DFT results

[CCSD(T)//ωB97X-D3(BJ)] reaction CuI(g) + e⁻ → Cu⁺(g) + I⁻(g) + e⁻ (remark: not checked against measurements): thermochemical threshold energy at 0 K = 7.59 eV
[B2GP-PLYP-D3(BJ)//ωB97X-D3(BJ)] gas-phase DI channel e⁻ + WF2(OH) → 2e⁻ + WF(OH)⁺ + F (remark: not checked against measurements; a ground state's spin is unsure): thermochemical threshold energy at 0 K = 12.94 eV
[ωB97M-V//ωB97X-D3(BJ)] dissociative attachment process e + SF5 → F⁻ + SF4 in the gas phase (remark: not checked against measurements): thermochemical threshold energy at 0 K = -1.74 eV
[r2SCAN-D4//ωB97X-D3(BJ)] gas-phase ion-pair formation e⁻ + Hmmp → CH3OCHC(CH3)2OH⁺ + H⁻ + e⁻, parent molecule: 1-methoxy-2-methyl-2-propanol (remark: not checked against measurements): thermochemical threshold energy at 0 K = 9.61 eV